## Al-site Cl in the Σ5 (210)/[001] symmetric tilt GB of NiAl with the CsCl structure, 1.36 solute atoms per nm²
GGA-PBEsol results
remark: not checked against measurements
segregation energy from the same sort of site in bulk NiAl (negative if bound) at the most stable site: -1.83 eV